First-principles data

ordered Mg₀.₂₅Cd₀.₇₅Te (space group Amm2) by MS-PBEl → computed bandgap 1.24 eV
SrLa₂SnO₆ (space group R3̄), -3% uniaxial strain along [11-20] by r2SCAN+SOC → computed bandgap 4.43 eV
Sr₆SbAs₂Br₃ (space group C2/m) by HSE → computed bandgap 1.90 eV
SrAu5 (space group F-43m) by HSE12s → computed bandgap 0.00 eV